{"compound": "AlIn3Sb4 (ε = −2%)", "method": "VASP (HSE06, coarse mesh)", "radiative coefficient B [10⁻¹⁰ cm³/s]": 1.85, "log₁₀ of the direct h-h-e Auger–Meitner coefficient C_p [cm⁶/s]": -28.86, "valley offset ΔE from Γ to the lower of X and L [eV]": 0.256}
{"compound": "Ga3InAs4 (ε = −1%)", "method": "VASP (HSE06, coarse mesh)", "radiative coefficient B [10⁻¹⁰ cm³/s]": 1.06, "log10 of the phononless electron Auger coefficient [cm⁶/s]": -28.81, "valley offset ΔE from Γ to the lower of X and L [eV]": 0.479}